First-principles data

bare Cu(111), ordered monolayer of the sulfonic acid C6H6O3S (R-SO3H → RSO3* + ½ H2, R = phenyl), 3.64 molecules per nm², 1 per cell by r2SCAN+rVV10 on rev-vdW-DF2 geometries (remark: not checked against measurements) => reaction energy per molecule (from the uncoated surface and the gas, negative if favourable) -1.43 eV, work function of the uncoated surface 4.95 eV
gaseous Mo(EtCp)(CO), name: carbonyl(ethylcyclopentadienyl)molybdenum by B2GP-PLYP-D3(BJ)//ωB97X-D3(BJ) (remark: not checked against measurements; spin-contaminated; a ground state's spin is unsure; an electronic state is unsure) => adiabatic electron affinity 0.66 eV
InGaZnO4 (P2/m), Al on Ga's site next to interstitial O, with its cations ordered, in its lowest form at each charge by DD-r2SCAN (remark: not checked against measurements) => relaxation volume (charge 0) 6.5 Å³, slope of the formation energy with tensile biaxial strain in the (001) plane (charge 0) -9 meV/%, slope of the formation energy with tensile strain under uniaxial stress along [100] (charge 0) -28 meV/%
amorphous oxide of Ga and Zn in the atomic ratio 1:1, O atom (of those within 4 Å) whose 1s level changes most at an O vacancy (charge 0) by HSE06 ΔSCF on r2SCAN geometries (remark: not checked against measurements; a learned potential made the glass) => core-level O 1s binding-energy shift (relative to its element's mean in the defect-free film, mean over 8 sites) -0.13 eV, core-level O 1s binding-energy shift (relative to its element's mean in the defect-free film, lowest of 8 sites) -1.17 eV, core-level O 1s binding-energy shift (relative to its element's mean in the defect-free film, highest of 8 sites) 0.76 eV, scatter (1σ) of the core-level O 1s binding-energy shift (over 8 sites) 0.66 eV
freestanding ZrO₂ membrane with (011) faces and 8 cation layers, derived from the monoclinic P21/c polymorph, with 1 HF taken up on each face per 38 Å² cell by r2SCAN+rVV10 (remark: not checked against measurements) => change from the bulk in the spacing between cation layers 1 and 2 (counted from the surface, mean of both faces) -8.0 %, change from the bulk in the spacing between cation layers 2 and 3 (counted from the surface, mean of both faces) 2.8 %, change from the bulk in the spacing between cation layers 3 and 4 (counted from the surface, mean of both faces) -1.2 %, change from the bulk in the spacing between cation layers 4 and 5 (counted from the surface, mean of both faces) 0.9 %
GaF3(01-12) at its fivefold site, reaction Ga* + 3 F* + CH3OH(g) → Ga vacancy + GaF2(OCH3)(g) + HF(g) at a top Ga atom (originally bonded to 5 F), 2.01 nm² cell by ωB97M-V//r2SCAN+rVV10 (remark: r2SCAN+rVV10 missed its lab check on which materials etch) => overall reaction energy per atom removed 4.75 eV
IrCl₆²⁻ (aq), octahedral, doublet by ωB97M-V/SMD//B3LYP-D4 with no outer waters => HOMO energy -9.061 eV, LUMO energy (may be a diffuse state) -2.275 eV, continuum solvation energy -674.1 kJ/mol, dipole moment (about the center of mass) 0.01 D
the reaction CH3CH2CH3* → CH3CH2CH2* + H* on Ni/Si-terminated NiSi(010) (axes b < a < c) by rev-vdW-DF2 => C-H distance in the transition state (breaking bond) 1.81 Å, magnitude of the transition state's imaginary frequency (rigid slab) 623 cm-1, net Bader charge on the adsorbate in the transition state -0.18 e, zero-point correction to the forward barrier -0.14 eV